Computed values

| formula | symmetry | case | method | remark | result |
|---|---|---|---|---|---|
| Co<sub>2</sub>NiPt | P3m1, No. 156 | - | EAM (force field) | - | volume 12 Å³/atom |
| C<sub>2</sub>SiTi | P3m1, No. 156 | P3m1 chemical order, 12% hetero-pairs | PBE | - | energy relative to the P3m1 order with 25% unlike pairs -18.25 meV/atom |
| MoFeNi2P2 | Amm2 | +2% biaxial strain in the (001) plane | PBEsol | - | longest distance from Fe to its first shell of neighbours 2.746 Å; strain normal to the (001) plane -1.813 % |
| CsCl-type PdLi | Pm-3m | +2% biaxial strain in the (001) plane | PET-OMAD-S (machine-learned potential) | - | lowest optical phonon at the zone centre (negative if imaginary) 369.9 cm⁻¹ |
| δ-CsI<sub>3</sub>Pb | Pnma, No. 62 | - | MACE-MPA-0 (machine-learned potential) | - | energy relative to the Pm-3m structure -36.65 meV/atom |
| MgO<sub>4</sub>Zn<sub>3</sub> | Pmm2, No. 25 | - | PBE+U | - | volume 11 Å³/atom |
| GaN<sub>2</sub>Sc | R-3m, No. 166 | at the lattice parameters of ScInN<sub>2</sub> | PBEsol | - | mean distance to the nearest neighbour 2.269 Å; mean distance from the Ga site to its 6 nearest neighbours 2.258 Å |
| Cs2InBiBrCl5 | I4mm | -2.25% uniaxial strain along [001] | PBE | - | lattice constant a 8.136 Å; lattice constant c 11.56 Å; density 3.675 g/cm³; mean distance to the nearest neighbour 2.982 Å; shortest distance from Bi to its first shell of neighbours 2.723 Å; longest distance from Bi to its first shell of neighbours 2.863 Å |
| O<sub>4</sub>SZn | F-43m, No. 216 | - | PBE | - | calculated band gap 4.2 eV |
| GePbSe<sub>2</sub> | P4/mmm, No. 123 | at the lattice parameters of CdPbSe<sub>2</sub> | PBE | - | mean distance to the nearest neighbour 2.990 Å; mean distance from the Ge site to its 6 nearest neighbours 2.993 Å |
| CrO<sub>6</sub>Sr<sub>2</sub>Ti | P4/mmm, No. 123 | - | PBE | - | density 5.215 g/cm³; mean distance to the nearest neighbour 2.097 Å; lattice constant a 3.890 Å; lattice constant c 7.807 Å; mean distance from the Sr site to its 12 nearest neighbours 2.754 Å |
| GeO<sub>4</sub>Si | Cmmm, No. 65 | +3% strain applied along the [010] axis | revPBE | doubtful: it includes the strain energy of another functional's geometry | energy relative to the unstrained cell -3.101 meV/atom |